| compound | symmetry | method | cell volume per atom [Å³/atom] |
|---|---|---|---|
| NpCa3O6 | R-3, no. 148 | r2SCAN+U | 15 |
| NiPSe | P2_1/c, no. 14 | r2SCAN | 16 |
| ZrTa2P | Cmcm | r2SCAN | 17 |
| Fr3SeF7 | P4/mbm, no. 127 | r2SCAN | 22 |
| Rh6Mg2N | Fm-3m, no. 225 | r2SCAN | 13 |
| BiMgFe2O6 | R3 | r2SCAN+U | 11 |
| Ga2Ir2Ca | I4/mmm, no. 139 | r2SCAN | 18 |
| CoY4Te | Pnma, no. 62 | r2SCAN | 26 |
| AlCaBa | I4mm, no. 107 | r2SCAN | 38 |
| Np2YK3Te6 | C2/m, no. 12 | r2SCAN+rVV10 | 36 |
| RhK5O4 | Pmmn, no. 59 | r2SCAN | 18 |
| Ni2ScP2 | I4/mmm, no. 139 | r2SCAN | 13 |
| Cs2TlUBr6 | Pmmn | r2SCAN+U | 46 |
| Mo6CuTe6 | C2, no. 5 | r2SCAN+rVV10 | 25 |
| Al2IrY | Cmcm, no. 63 | r2SCAN | 19 |
| AcPb2NaS4 | I4/mmm, no. 139 | r2SCAN+rVV10 | 26 |